First-principles data

Ba3F2In2O5 (#139), (0 0 1)-oriented surface | DFT (r2SCAN) | ionization potential (IP) 3.5 eV
Ho2O6W (#13) | DFT (r2SCAN) | enthalpy of formation -3.4 eV atom⁻¹
Ba2O9Ti5 (#123), (0 0 1)-oriented surface, slab: large | DFT (r2SCAN) | ΔE_H* (r2SCAN) -0.647 eV
Co2Sn3 (#15) | DFT (r2SCAN) | density 8.29 g cm⁻³ | energy relative to competing phases 138 meV per atom | energy of cohesion 3.71 eV atom⁻¹ | DOS(EF) 0.33 per eV per atom
NiSi3Sr (#107), element: Ni | r²SCAN, initial state alone | mean initial-state EB(Ni 2p3/2) 853.08 eV | site-to-site spread (max − min) of Ni 2p3/2 binding energies in the initial-state approximation 0.00 eV
AlLiSeTe (#9), (0 1 0)-oriented surface, atoms: as cut | HSE06, as a correction to r²SCAN+rVV10 | IP_HSE06 5.79 eV | EA (HSE06) 2.62 eV
Hg5TeSe4 (I-4m2) | DFT (r2SCAN) | enthalpy of formation -0.2 eV atom⁻¹
ordered Sn0.25Ge0.75 (#115), (1 0 2)-oriented surface | r²SCAN+rVV10 | surface energy γ 1.1 J/m2